Computed values

Ru(0001) with O adatoms occupying 25% of the hcp hollow sites in a (2×2) array, (dimethylamino)trimethylsilane adsorbed, 1.01 nm² slab cell, gas phase at 10 Pa | transition-state theory on rev-vdW-DF2//r2SCAN+rVV10 (remark: not checked against measurements) | log10 of the fractional coverage of physisorbed or chemisorbed intact molecules in equilibrium with the gas at 250 °C, not counting reactions -6.2